formula & space group & theory & result \\
\hline
Mg6SeS5 & C2/m & r2SCAN & rms displacement at 298 K (Mg, a) 0.096 Å; rms displacement at 298 K (Mg, b) 0.096 Å; rms displacement at 298 K (Mg, c) 0.097 Å; rms displacement at 298 K (Se, a) 0.079 Å; rms displacement at 298 K (Se, b) 0.079 Å; rms displacement at 298 K (Se, c) 0.080 Å \\
orthorhombic KCuHfS$_3$ & Cmcm & r2SCAN & rms displacement at 298 K (Hf, a) 0.076 Å; rms displacement at 298 K (Hf, b) 0.100 Å; rms displacement at 298 K (Hf, c) 0.087 Å; rms displacement at 298 K (S, a) 0.085 Å; rms displacement at 298 K (S, b) 0.095 Å; rms displacement at 298 K (S, c) 0.087 Å \\
BiAlTeO6 & P312 & r2SCAN & rms displacement at 298 K (Bi, c) 0.073 Å; rms displacement at 298 K (Bi, perpendicular to c) 0.077 Å; rms displacement at 298 K (Al, c) 0.076 Å; rms displacement at 298 K (Al, perpendicular to c) 0.061 Å; rms displacement at 298 K (Te, c) 0.063 Å; rms displacement at 298 K (Te, perpendicular to c) 0.053 Å \\
rhombohedral Ba$_7$Pd(BO$_3$)$_6$ & R$\bar{3}$ & r2SCAN & rms displacement at 298 K (Ba, c) 0.097 Å; rms displacement at 298 K (Ba, perpendicular to c) 0.100 Å; rms displacement at 298 K (Pd, c) 0.063 Å; rms displacement at 298 K (Pd, perpendicular to c) 0.073 Å; rms displacement at 298 K (B, c) 0.085 Å; rms displacement at 298 K (B, perpendicular to c) 0.091 Å \\
Tl2Nb6VCl18 & R-3 & r²SCAN+U & rms displacement at 298 K (Cl, c) 0.113 Å; rms displacement at 298 K (Cl, perpendicular to c) 0.112 Å \\
tetragonal AgMg$_2$GaTe$_4$ & I$\bar{4}$2m & r²SCAN+rVV10 & rms displacement at 298 K (Ag, c) 0.184 Å; rms displacement at 298 K (Ag, perpendicular to c) 0.169 Å; rms displacement at 298 K (Mg, c) 0.141 Å; rms displacement at 298 K (Mg, perpendicular to c) 0.142 Å; rms displacement at 298 K (Ga, c) 0.122 Å; rms displacement at 298 K (Ga, perpendicular to c) 0.125 Å \\
KFeBr3 & Pnma, no. 62 & r²SCAN+U+rVV10 & rms displacement at 298 K (Br, a) 0.132 Å; rms displacement at 298 K (Br, b) 0.125 Å; rms displacement at 298 K (Br, c) 0.126 Å \\
tetragonal Ba$_2$ZrTiN$_4$ & P4mm & r2SCAN & rms displacement at 298 K (N, c) 0.093 Å; rms displacement at 298 K (N, perpendicular to c) 0.086 Å \\